* strontium iron molybdate (space group I4/m, no. 87), vanadium on the Mo site, 1 in 4: PBEsol ΔE_sub -1.1 eV
* Ba3SeO6 (space group R-3, no. 148), neutral vacancy on the Ba sublattice (V(Ba)) (9-fold site), 30-atom cell, from the pure elements: PBEsol defect formation enthalpy ΔH_f 8.1 eV
* molybdenum ditelluride (space group P63mc, no. 186): r2SCAN+rVV10 computed band gap 1.0 eV [experimental value: MoTe2 (2H, P63/mmc): band gap = 1.0 eV (indirect, bulk)]
* Ga2LaSi2 (10-11) surface (space group P-3m1, no. 164), 13.0 Å film: HSE06 work function Φ 3.7 eV
* Sc2SbBi (010) surface (space group Pbcm, no. 57), 3.6 Å film: r2SCAN+SOC conduction band minimum below the vacuum level 4.7 eV
* Ni2Co (space group Immm, no. 71): PBEsol+SOC total magnetic moment per atom 1.0 μ_B/atom
* NiAl2O4 (space group Fd-3m): r2SCAN (remark: doubtful: the run may have ended in a false, metastable or unconverged electronic or spin state) density of states N(E) averaged over approximately E_F ± 0.4 eV 0.430 states/eV per atom, near-E_F spin polarization -100 %
* Fe2La2P2N (110) surface (space group C2/m, no. 12), 10.4 Å film: HSE06 density of states N(E) averaged over approximately E_F ± 0.2 eV 0.285 states/eV per atom